r2SCAN on HSE06 geometries run on monoclinic zirconium dioxide (space group P2_1/c, #14), Rh incorporated on the Zr sublattice (Rh_Zr), charge 0, spin 1/2, about C1 symmetry, nucleus: Zr with 7 O at 2.06 to 2.28 Å, 3.41 Å from the atom with the most spin (remark: hardly checked against measurements for such a metal; the isotropic part is numerically unsure by about 3 MHz; the isotropic part lacks core polarization; in a test radical the isotropic part was over 25% off the all-electron value) finished: ⁹¹Zr Fermi contact term A_iso = -6.08 MHz